Calculated properties

| Compound | Case | Method | Remark | E$_{mig}$ for diffusion in three dimensions [eV] |
|---|---|---|---|---|
| Sc2O3 | Mg migration by the interstitial mechanism, bixbyite, charge +2 | RPA+ on HSE06's orbitals | 1 of the search's elastic bands or relaxations gave no result, which could hide a lower path; this method missed its lab check | 1.63 |